Computed values

Crystal & Symmetry & System & Functional & Remark & Result \\
\hline
Ga$_{2}$Al$_{4}$P$_{3}$As$_{3}$ & Pm & Sn$_{\mathrm{As}}$ (site 3 of 3), 1 in 6 & r²SCAN+rVV10 & doubtful: the moment doesn't fit the electron count, so bands are partly filled on this k-mesh & net spin moment of the cell 0.555 μB; largest spin moment on one atom 0.197 μB \\
chalcopyrite AgAlS$_{2}$ & - & Pt$_{\mathrm{Ag}}$, 1 in 8 & DFT-PBEsol & - & net spin moment of the cell 1 μB; largest spin moment on one atom 0.430 μB \\
Mo$_{2}$RuAl$_{5}$ & P4/mmm & Fe$_{\mathrm{Ru}}$, 1 in 4 & LDA+SOC & doubtful & net spin moment of the cell 1.43 μB \\
chalcopyrite CuGaS$_{2}$ & I$\bar{4}$2d & Sn$_{\mathrm{Ga}}$, 1 in 8 & AM05 & doubtful & net spin moment of the cell 0.083 μB; largest spin moment on one atom 0.017 μB \\
Ca$_{4}$Bi$_{6}$O$_{13}$ & Pm & Na$_{\mathrm{Ca}}$, 1 in 8 & DFT-r2SCAN & - & net spin moment of the cell 1 μB; largest spin moment on one atom 0.223 μB \\
CsKPdH2 & I4mm & neutral H vacancy (5-fold site), 25-atom cell & vdW-DF-C09 & - & net spin moment of the cell 1 μB; largest spin moment on one atom 0.321 μB \\
Mg$_{2}$CdZn$_{3}$Te$_{6}$ & P1 & In$_{\mathrm{Mg}}$ (site 2 of 2), 1 in 4 & DFT-r2SCAN & doubtful & net spin moment of the cell 0.333 μB; largest spin moment on one atom 0.079 μB \\
Ti$_{3}$Pt$_{3}$GeSi$_{2}$ & Imm2 & vanadium atom occupying a Ti lattice site (site 1 of 2), 1 in 12 & DFT-r2SCAN & - & net spin moment of the cell 1 μB; largest spin moment on one atom 1.244 μB \\